Calculated properties

crystal	space group	method	result
HfSnO4	P4/nmm	DFT-r2SCAN	me* 0.26 m_0
InCu2Co3	C2/m	TM	magnetic moment 0.76 μB per atom